* Tl3Y3WO12 (R3): r²SCAN volume 13.7 Å³/atom